DFT results

DFT-r2SCAN predicts that the (0001) surface of BaAg2 (space group P6/mmm) (ending in half a plane of Ba over 2 Ag) has a Δz of surface Ba (positive away from the slab center) of -0.30 Å.
DFT-r2SCAN gives the (100) facet of B-phase vanadium dioxide (top layer O, then V and 2 O) a Δz of surface O (positive away from the slab center) of -0.04 Å.
DFT-r2SCAN gives the (001) facet of HP-clinoenstatite magnesium metasilicate (top layer O, then 2 O) a Δz of surface O (positive away from the slab center) of -0.19 Å.
DFT-r2SCAN predicts that the (110) facet of Sc₂IrO₆ (space group P4₂/mnm) (top layer O, then 2 O) has a Δz of surface O (positive away from the slab center) of -0.10 Å.
DFT-r2SCAN predicts that the (010) facet of sodium disulfate (space group P1̄) (top layer O, then O and Na) has a Δz of surface O (positive away from the slab center) of -0.16 Å.
DFT-r2SCAN predicts that the (101) facet of manganese aluminum (space group Pmma) (top layer Al, then Mn and Al) has a Δz of surface Al (positive away from the slab center) of -0.08 Å.
r²SCAN+rVV10 predicts that the (101̄1) facet of Ge₂Te₃ (space group P3̄1m) (top layer Te, then Ge) has a Δz of surface Te (positive away from the slab center) of 0.00 Å.
DFT-r2SCAN gives the (100) facet of Ti₃B₂ (space group P4/mbm) (top layer Ti, then B) a Δz of surface Ti (positive away from the slab center) of -0.13 Å.
r²SCAN+rVV10 gives the (102) surface of CdIn2SiAs4 (space group I-42m) (ending in As over CdIn2SiAs2) a Δz of surface As (positive away from the slab center) of 0.30 Å.
r²SCAN+rVV10 gives the (100) facet of Cd₃BeSe₄ (space group P4̄3m) (top layer a half-occupied layer of Cd, then 2 Se) a Δz of surface Cd (positive away from the slab center) of -1.27 Å.
DFT-r2SCAN predicts that the (010) facet of BaUSi₂O₈ (space group Cmcm) (top layer O, then Ba) has a Δz of surface O (positive away from the slab center) of 0.03 Å.
DFT-r2SCAN gives the (001) facet of CeMg2Si2-type BaPd₂As₂ (top layer a half-occupied layer of Ba, then As) a Δz of surface Ba (positive away from the slab center) of -0.56 Å.